AlSb, H interstitial (H_i), in the q = -1 charge state; HSE06 (remark: rough, as an atom is too loosely held to be harmonic); minimum principal value of the onsite force-constant tensor Φii of the hydrogen atom 1.9 eV/Å²; H self-force constant in the principal direction of intermediate stiffness 3.6 eV/Å²; on-site force constant of H along the stiffest direction 4.3 eV/Å²
Si, substitutional H (H_Si), net charge +1, off-centre H in the optimised geometry, akin to an interstitial with an adjacent vacancy; PBEsol (remark: from a small supercell, whose images affect the defect strongly; rough, as an atom is too loosely held to be harmonic; sensitive to a small gap between the defect's levels); minimum principal value of the onsite force-constant tensor Φii of the hydrogen atom 1.0 eV/Å²; H self-force constant in the principal direction of intermediate stiffness 1.0 eV/Å²; on-site force constant of H along the stiffest direction 15.1 eV/Å²
InN, H at the N position (H_N), in the q = +2 charge state; r²SCAN (remark: rough, as an atom is too loosely held to be harmonic); minimum principal value of the onsite force-constant tensor Φii of the hydrogen atom 1.1 eV/Å²; H self-force constant in the principal direction of intermediate stiffness 1.1 eV/Å²; on-site force constant of H along the stiffest direction 1.3 eV/Å²
B3 AlP, H at the P position (H_P), charge-neutral defect, H relaxed from the lattice site to an interstitial-like position next to a vacancy; HSE06; minimum principal value of the onsite force-constant tensor Φii of the hydrogen atom 1.6 eV/Å²; H self-force constant in the principal direction of intermediate stiffness 1.8 eV/Å²; on-site force constant of H along the stiffest direction 5.7 eV/Å²
alpha-BeO, H at the O position (H_O), net charge -1, off-centre H in the optimised geometry, akin to an interstitial with an adjacent vacancy; r²SCAN; minimum principal value of the onsite force-constant tensor Φii of the hydrogen atom 7.8 eV/Å²; H self-force constant in the principal direction of intermediate stiffness 10.0 eV/Å²; on-site force constant of H along the stiffest direction 20.5 eV/Å²
InP, H interstitial (H_i), in the q = +1 charge state; HSE06 (remark: rough, as an atom is too loosely held to be harmonic); minimum principal value of the onsite force-constant tensor Φii of the hydrogen atom 0.6 eV/Å²; H self-force constant in the principal direction of intermediate stiffness 0.6 eV/Å²; on-site force constant of H along the stiffest direction 20.7 eV/Å²